| Compound | Space group | Method | Superconducting temperature by isotropic Eliashberg theory in r2SCAN [K] |
|---|---|---|---|
| MgPdAs | I4/mmm | isotropic Eliashberg theory in r²SCAN | 0.0 |
| TiPt5Cd2 | P4/mmm | isotropic Eliashberg theory in r²SCAN | 0.0 |